Computed values

r²SCAN gives La2 Mg1 Pd3 Sb4 [#115] an interband ε2 (3 eV) of 14 and an interband ε2 (5 eV) of 9.1.

r²SCAN predicts that Pd3Ga [I4/mcm] has an interband ε2 (0.5 eV) of 49, an interband ε2 (0.75 eV) of 39, an interband ε2 (1 eV) of 32, an interband ε2 (1.25 eV) of 35, an interband ε2 (1.5 eV) of 28 and an interband ε2 (2 eV) of 25.

r²SCAN gives Al5 Co1 Ta1 [#123] an interband ε2 (3 eV) of 13 and an interband ε2 (5 eV) of 14.

r²SCAN predicts that Ba1 Hg1 Sn1 [#194] has an interband ε2 (3 eV) of 12 and an interband ε2 (5 eV) of 6.4.

r²SCAN predicts that Ga3 Hf2 [#43] has an interband ε2 (0.5 eV) of 52, an interband ε2 (0.75 eV) of 35, an interband ε2 (1 eV) of 25, an interband ε2 (1.25 eV) of 24, an interband ε2 (1.5 eV) of 25 and an interband ε2 (2 eV) of 23.

r²SCAN predicts that Mg6InSn5 [Immm] has an interband ε2 (0.5 eV) of 91, an interband ε2 (0.75 eV) of 37, an interband ε2 (1 eV) of 14, an interband ε2 (1.25 eV) of 7.0, an interband ε2 (1.5 eV) of 4.8 and an interband ε2 (2 eV) of 21.

r²SCAN predicts that Au5Zn [Cmmm] has an interband ε2 (3 eV) of 8.2 and an interband ε2 (5 eV) of 4.6.

r²SCAN gives η-Hf3N2 an interband ε2 (0.5 eV) of 29, an interband ε2 (0.75 eV) of 30, an interband ε2 (1 eV) of 29, an interband ε2 (1.25 eV) of 30, an interband ε2 (1.5 eV) of 22 and an interband ε2 (2 eV) of 15.